Simulation summary

| formula | case | theory | remark | ⁶⁹Ga quadrupole coupling constant [MHz] | nuclear quadrupole coupling asymmetry η | ∫(ρ↑ − ρ↓) dV over the atom's Voronoi cell [electrons] | l = 0 projected spin population in the atom's PAW sphere [electrons] | net p-electron spin within the atom's projector augmented-wave sphere [electrons] | d-orbital spin population in the atom's PAW sphere [electrons] |
|---|---|---|---|---|---|---|---|---|---|
| GaN | (V_{N}–Hᵢ) defect complex, charge +1, spin 1/2, about Cs symmetry, nucleus: Ga with 1 H at 1.79 Å and 3 N at 1.90 to 1.91 Å, 3.46 Å from the atom with the most spin | hybrid DFT (HSE06) | this charge is never the stable one | 55.8 | 0.21 | 0.016 | 0.005 | 0.012 | 0.006 |